Calculated properties

In4NP2As (P3m1)
functional: WC
energy of formation: -0.1 eV/atom

spinel Ni2GeO4
functional: HSE06
energy of formation: -1.6 eV/atom

PbPd5Sb (P4/mmm)
functional: HSE06
remark: doubtful: it includes the strain energy of another functional's geometry
energy of formation: -0.6 eV/atom

Ni3Mn2 (I4/mmm)
functional: MACE-MPA-0 (machine-learned potential)
remark: not the ground state; doubtful: it relaxed to a cell whose proportions differ from the given one's by over 8%
energy of formation: 0.0 eV/atom

RbBaAs (P-62m)
functional: MS-B86bl
energy of formation: -0.6 eV/atom

NiPdPtFe (I-4m2)
functional: SevenNet-l3i5 (machine-learned potential)
energy of formation: -0.1 eV/atom

Ga4B3P7 (R3)
functional: HSE06
energy of formation: -0.3 eV/atom

In2Ni4Au3 (C2/m)
functional: PBEsol
energy of formation: -0.1 eV/atom

SbMnSe5 (P21/m)
functional: rVV10
energy of formation: -0.2 eV/atom

ScYCs2Se4 (P-3m1)
functional: PBEsol
energy of formation: -1.7 eV/atom

ordered PbSe0.75Te0.25 (P4mm)
functional: LDA
remark: doubtful: it includes the strain energy of another functional's geometry
energy of formation: -0.4 eV/atom

Mg3Be3SeTe5 (P3m1)
functional: SCAN+rVV10
energy of formation: -0.7 eV/atom